First-principles data

Q: What does SCAN give for S2Se2SnTi (C2/m, #12) (uniaxial strain ∥ [010]: +2%)?
A: The density of states within about 0.2 eV of the Fermi level is 0.213 states/eV per atom.

Q: What does WC give for AuCuNi4Sn2 (Amm2, #38) (uniaxial strain ∥ [100]: -1%)?
A: The density of states within about 0.2 eV of the Fermi level is 0.585 states/eV per atom.